gas-phase DEA reaction InHBr$_{2}$ + e⁻ → InBr$_{2}$ + H⁻ / ωB97M-V//ωB97X-D3(BJ) (remark: not checked against measurements) / 0 K thermochemical threshold energy: 2.05 eV
shorted parallel-plate capacitor made of (0001)-oriented WZ Al$_{0.67}$Sc$_{0.33}$N and (001)-oriented, aluminum-terminated RhAl electrodes, RhAl of CsCl structure type constrained to the film's in-plane cell, ordered alloy 8 cationic layers thick with minority cations along zigzag chains, one domain, sharp interfaces / PBEsol on r2SCAN+rVV10 geometries (remark: the same calculation in r2SCAN+rVV10 missed its lab check; the electrode is strained by up to 5.3%; a band edge may be pinned at the Fermi level; includes any change in the interface's bonding) / change in electron barrier height on polarisation reversal (pointing away from the electrode minus towards it): -1.01 eV
amorphous InGaZnO4 (cooled at 3 K/ps), 24 Ga atoms, defect-free, quenched sample 4 / LAK on r2SCAN geometries (remark: such values missed their lab check; a learned potential made the glass) / avg. ⁷¹Ga QCC magnitude (C_Q, all sites): 16.2 MHz / average absolute ⁷¹Ga NQCC (C_Q) across the 17 sites bonded to 4 O atoms: 17.0 MHz / average absolute ⁷¹Ga NQCC (C_Q) across the 7 sites bonded to 5 O atoms: 14.5 MHz
SiI$_{3}$_ads on molybdenum (110) / rev-vdW-DF2 (remark: this method missed its lab check; some starts fell apart, so it may be short-lived) / formation energy w.r.t. HI(g) + SiH$_{4}$(g) + H$_{2}$(g): -4.64 eV
isolated S⁰–Au⁰ atom pair, lowest state found, E(AB) − E(A) − E(B) / scalar-relativistic ωB97M-V (remark: not checked against measurements) / interaction energy at a separation of 1.3 Å: 31.73 eV / interaction energy at a separation of 1.4 Å: 18.96 eV / interaction energy at a separation of 1.5 Å: 10.66 eV / interaction energy at a separation of 1.6 Å: 5.290 eV / interaction energy at a separation of 1.8 Å: -0.242 eV / interaction energy at a separation of 2 Å: -2.172 eV
amorphous TiO$_{2}$ surface with an OH density of 4.1 nm⁻², reaction O-H* + TiCl4 → O-TiCl3* + HCl at a full inhibitor layer of bis(dimethylamino)dimethylsilane (bound by SiMe2(NMe2)2 + H* → SiC4H12N* + C2H7N; 2.0 per nm²), less one molecule per cell,, at a gas pressure of 10 Pa, in a 1.46 nm² simulation cell / transition-state theory on optB88-vdW//r2SCAN+rVV10 (remark: not checked against measurements; one patch of a glass that a learned potential made; with estimated vibrations) / activation energy of the reaction from the adsorbed state, from the local Arrhenius slope at 250 °C: 0.54 eV / common logarithm of the forward reaction rate coefficient (per second, from the adsorbed state) at 250 °C: 7.9 / log10 of the rate constant of the reverse reaction in s⁻¹ at 250 °C: 7.7 / Arrhenius activation energy for desorption of the gaseous product at 250 °C: 0.43 eV / lg(k$_{des}$/s⁻¹) for gaseous product desorption, T = 250 °C: 11.0 / log10 of the reactive uptake coefficient at 250 °C: 0.0
the gas-phase reaction SbI3 + NH3 → SbI2(NH2) + HI / PBE0-D3(BJ) (remark: not checked against measurements) / 298 K reaction enthalpy: 96.2 kJ mol⁻¹ / entropy change of the reaction at 298 K and 1 bar: 18 J/(mol K)
non-crystalline SiBCN with 8 atom % H (represented by Si$_{28}$B$_{24}$N$_{54}$C$_{8}$H$_{10}$), reaction B-N + H2O → B-OH + H-N of one molecule with one B-N bond, attack on B bonded to 3 N, cleaving one typical 1.43 Å bond to N that links 3 B, at 111° and 123° to that bond / transition-state theory on r2SCAN+rVV10 (remark: not checked against measurements; the glass is a bond-switching model; this glass's gap and easiest reactions may be those of defects; may be several orders of magnitude too high; the attacked bond doesn't fully break; no tunnelling or back reaction) / log10 of the rate constant in s⁻¹ from the pre-reaction complex at 25 °C: -14.7 / lg r at 25 °C (reaction frequency r per bond in s⁻¹, gas uptake equilibrated at 1 bar): -14.7
the reaction Al(CH3)2* + CuI* → Al(CH3)2I* + Cu* on Al-terminated θ-CuAl2(001) / harmonic transition-state theory on rev-vdW-DF2 (remark: this method missed its lab check on barriers; the surface itself rearranges) / log10 of the reverse rate coefficient in s⁻¹ per surface site at 300 °C, for unit coverages of the reacting species: 6.3
tetragonal PbTiO3 (space group P4mm), interstitial Zn / DD-RSH-CAM (remark: a lower state may be missing; this method missed its lab check on levels) / zero-phonon line for hole capture in charge state +1: 2.70 eV / lattice relaxation energy for hole capture by the +1 charge state: 1.10 eV / avg. phonon energy (h⁺ capture at q = +1): 80 meV / Huang–Rhys factor (lower bound) for hole capture in the +1 charge state: 13.8 / ΔE$_{b}$ (classical, nonradiative hole capture, q = +1): 0.58 eV / E$_{em}$ (radiative h⁺ capture, initial charge +1): 1.60 eV
isolated He⁰–Zr⁰ atom pair, lowest state found, E(AB) − E(A) − E(B) / scalar-relativistic Hartree-Fock (remark: not checked against measurements) / interaction energy at a separation of 0.7 Å: 76.80 eV / interaction energy at a separation of 0.8 Å: 49.53 eV / interaction energy at a separation of 0.9 Å: 32.96 eV / interaction energy at a separation of 1 Å: 22.21 eV / interaction energy at a separation of 1.1 Å: 14.96 eV / interaction energy at a separation of 1.2 Å: 10.03 eV
non-crystalline In-Zn oxide of metal composition In:Zn = 1:1, O atom (bonded to 2 In and 2 Zn at 1.92 to 2.49 Å), undefected host, quenched structure no. 3 / r2SCAN with semicore states (remark: such values missed their lab check; a learned potential made the glass) / ¹⁷O NMR quadrupolar coupling parameter C_Q: 1.51 MHz
zinc blende Al0.83Sc0.17N with Lu on 4.17% of the cation sites, stress-free, one quasi-random Al38Sc8Lu2N48 cell / r2SCAN+rVV10 / cell volume normalized per cation site: 22.46 Å³
gaseous BHEt⁻, singlet, anion of: ethylhydridoboron / PBE0-D3(BJ)//ωB97X-D3(BJ) (remark: a ground state's spin is unsure) / singlet-to-triplet electronic energy change: -0.01 eV
tetragonal Lu2 Pb1 Pd2 (space group P4/mbm), structure optimized with r2SCAN / HSE06 / ballistic conductance per unit area across the (001) plane: 0.540 ×10¹⁵ S/m² / ballistic conductance per unit area across the (100) plane: 0.400 ×10¹⁵ S/m² / ballistic conductance per unit area across the (110) plane: 0.389 ×10¹⁵ S/m² / ballistic conductance per unit area across the (101) plane: 0.568 ×10¹⁵ S/m² / ballistic conductance per unit area across the (111) plane: 0.566 ×10¹⁵ S/m²
amorphous fluorinated silicon oxide (SiOF) with 7 at.% fluorine (simulation cell Si$_{36}$F$_{8}$O$_{68}$), reaction Si-O + H2O → Si-OH + H-O of one molecule with one Si-O bond, cleavage of one 1.62 Å bond selected for a low-lying TS, attacked Si coordinated to 1 F and 3 O, departing O to 2 Si, bond angle 135° at that O / PBE0-D3(BJ) on r2SCAN+rVV10 geometries (remark: the same calculation in r2SCAN+rVV10 missed its lab check on reaction energies; the glass is a bond-switching model) / reaction energy ΔE referenced to the isolated molecule and the bare glass, negative if favorable: -0.21 eV
AlSb (space group F-43m), interstitial O, charge -2, no free-carrier scattering, 1e20 defects/cm³ / HSE06 (partly with r2SCAN force constants) + T-matrix and Boltzmann transport (remark: the same calculation in r2SCAN missed its lab check on dopants that give free carriers; the defect's scattering is probably a little low) / lattice thermal conductivity suppression (1 − κ$_{L}$/κ$_{L}$,0) at 300 K: 71 % / defect-induced thermal resistivity at 300 K: 36 m K/kW
amorphous phase of In-Ga-Zn-O with 10:1:1 cation stoichiometry, O atom (bonded to 3 In at 2.10 to 2.19 Å), undefected host, quenched structure no. 2 / r²SCAN (remark: such values missed their lab check; a learned potential made the glass) / ¹⁷O NMR quadrupolar coupling parameter C_Q: 4.01 MHz / η$_{Q}$: 0.38
gas-phase reaction (CH3)3CNH2 → CH3C(CH2)CH3 + NH3 / r2SCAN+rVV10//PBE0-D3(BJ) (remark: the same calculation in ωB97M-V missed its lab check on main-group barriers) / Eyring activation enthalpy at 298 K (single step): 276.5 kJ mol⁻¹
A15 V$_{3}$Si / optB88-vdW//rev-vdW-DF2 / enthalpy of formation: -0.40 eV per atom; vs experiment: formation enthalpy = -37 kcal/mol (A15, 298 K)
Al atom dissolved interstitially in amorphous Y$_{2}$O$_{3}$, in charge state +1, mean value across supercells / PBEsol on r2SCAN geometries (remark: not checked against measurements; a learned potential made the glass; charge or spin leaves the guest in some cells; a saddle is unconfirmed; a lower path may be missing) / barrier to diffuse 10 Å from its lowest-energy site: 3.25 eV
H-precovered Si(001)-(2×1), reaction site excepted, with one Ge atom in the subsurface directly under the site, reaction Cl* + H* → HCl(g) (recombinative desorption) at neighbouring atoms of two dimers in one row (Si-Cl and Si-H), 2.36 nm² supercell / RPBE//r2SCAN+rVV10 (remark: not checked against measurements) / reaction energy to the separated products: 2.76 eV / surface reaction energy excluding product desorption: 2.85 eV / ΔE$_{des}$ of the gaseous product: -0.09 eV
4H-SiC (P63mc) with As on 2.08% of the Si sites (1.0×10²¹ cm⁻³), periodic array of neutral dopants, site beside 4 C (quasi-cubic), at the undoped r2SCAN lattice, site symmetry 3m, no spin-orbit coupling / TASK on r2SCAN geometries (remark: the same calculation in HSE06 missed its lab check; another form is close in energy, and other methods may prefer it) / electron optical mass (pristine host, rigid-band model, same carrier concentration): 0.416 m0 / unscreened intraband plasma energy ħω_p of the dopant-free host with the Fermi level rigidly shifted to the same electron density: 1.83 eV
single Mo adatom on a free-standing pristine 1H-MoS$_{2}$ monolayer, at the top of the penetration barrier / r2SCAN+rVV10 (remark: the saddle is unconfirmed) / absolute out-of-plane displacement from the sheet mid-plane: 0.02 angstrom / atoms-in-molecules (AIM) charge on Mo: 1.09 e / Hirshfeld moment on Mo: 0.04 μ_B / total magnetic moment: 2 μ_B / d(Mo-Mo)_min: 2.39 angstrom / nearest-neighbor Mo–S distance: 2.40 angstrom